DFT results

| compound | symmetry | case | functional | remark | result |
|---|---|---|---|---|---|
| Zn₄PtSeTe₄ | P4mm, #99 | - | PET-MAD-S 1.6 (machine-learned potential) | - | minimum optical phonon frequency ω_min at the Γ point (imaginary modes negative) -53.10 cm-1 |
| Ru2CoPtSi8 | P2/m | - | PET-OMat-S (machine-learned potential) | - | incompressibility 158 GPa |
| LuPtCu₄ | F4̄3m, #216 | - | DFT (PBEsol) | - | minimum optical phonon frequency ω_min at the Γ point (imaginary modes negative) 95.15 cm-1 |
| GeBi₂Te₄ | - | two-dimensional (2D) nanosheet, uniaxial ΔL/L_0 = -0.5% along the in-plane direction orthogonal to a shortest lattice vector | DFT (PBE) | - | mean NN distance 3.037 Å; separation of the outermost nuclei along the surface normal 11.37 Å; shortest Ge–X distance (X in the first shell) 2.853 Å; maximum first-shell Ge–neighbour separation r_max 2.861 Å; resulting in-plane strain in the transverse direction 0.126 % |
| HfV₃N₄ | P4/mmm, #123 | - | GFN1-xTB (tight binding) | - | single-crystal elastic constant C44 76.87 GPa; isotropic Poisson ratio (VRH) 0.316; polycrystalline P-wave velocity 5.907 km/s; speed of sound (shear waves, polycrystal) 3.065 km/s; Θ_D (elastic) 496.3 K |
| HfSiC₂ | P3m1, #156 | - | DFT (PBE) | - | average electron effective mass 0.55 mₑ |
| 2H beta-gallium selenide | - | - | DFT (LDA) | - | G_Hill 20.05 GPa; VRH Young's modulus 50.24 GPa; single-crystal elastic constant C11 102.0 GPa; single-crystal elastic constant C12 28.57 GPa; single-crystal elastic constant C13 11.82 GPa |
| Sr₃Ru₂SnO₉ | P4/mmm, #123 | - | DFT (LDA) | doubtful: it includes the strain energy of another functional's geometry | enthalpy of formation -2.32 eV/atom |